compound  symmetry  method  result
LiSn₂Br₆  Pnnm  r²SCAN+rVV10  reflectance at 450 nm 19 %; reflectance at 550 nm 17 %; reflectance at 633 nm 15 %; reflectance at 650 nm 15 %
Y₂AgGa₉  P4/mmm  r2SCAN meta-GGA  formation enthalpy -0.30 eV/atom